DFT-LDA gives the CuGe₄Hf₂(111) surface [Cmcm, no. 63] a surface energy per unit area of 1.76 J m-2.